Crystal & Symmetry & Case & Method & Result \\
\hline
Er4 Se3 Si1 & I4/mmm, No. 139 & - & r²SCAN+rVV10 & formation energy -1.83 eV/atom \\
Sr2BiH & P4/nmm & - & r²SCAN+rVV10 & magnetic moment 0.00 μB/atom \\
Na3 Sb3 Sn1 & P2$_{1}$/c, No. 14 & - & r²SCAN+rVV10 & bulk modulus 14 GPa \\
S2 Se3 Y4 & C2/m, No. 12 & (31$\bar{2}$) facet & GGA-PBEsol & surface energy 0.54 J/m2 \\
Hf1 Na2 O3 & C2/m, No. 12 & - & G0W0 with spin-orbit coupling & calculated band gap 7.32 eV \\
S1 Se2 Sn1 & P2$_{1}$/m, No. 11 & - & r²SCAN+rVV10 & density 4.92 g/cm³; cohesive energy 3.19 eV/atom \\
Sc4BiS2 & Cmcm & - & r²SCAN+rVV10 & shear modulus 46 GPa; Young's modulus 118 GPa \\
trirutile Bi$_{2}$MgO$_{6}$ & - & - & r²SCAN+rVV10 & shear modulus 70 GPa; Young's modulus 181 GPa \\
Ge2 S1 Te2 & Fdd2, No. 43 & - & r²SCAN+rVV10, with faces that a learned potential relaxed and DFT didn't & formation energy of a 5 nm particle, from slabs that a learned potential relaxed and DFT didn't -0.063 eV per atom \\
F48 Ga7 Ta8 Tc1 & P1, No. 1 & - & r²SCAN & volume 16.8 Å³/atom \\
monoclinic AgO & - & neutral missing O atom & r²SCAN & change of the net moment by a vacancy 0.00 μB \\
Cu1 Se1 Y2 & Cmcm, No. 63 & - & r²SCAN & bulk modulus 77 GPa \\
Bi1 F1 S2 Sr1 & P4/nmm, No. 129 & - & r²SCAN+rVV10 & magnetic moment 0.00 μB/atom \\
stannite Cu$_{2}$HgSiTe$_{4}$ & - & - & r²SCAN & electronic permittivity by r2SCAN 13.61 \\
YTi4Co5 & P4/mmm & - & r²SCAN & volume 14.4 Å³/atom \\
Al2 Se1 Sn1 & I$\bar{4}$2d, No. 122 & - & r²SCAN & formation energy -0.29 eV/atom \\